{"compound": "zirconium trialuminide", "space_group": "I4/mmm, no. 139", "system": "D023 structure, in shear on (010) along [100], other stresses relaxed", "method": "DFT-r2SCAN", "linear-elastic shear modulus [GPa]": 112}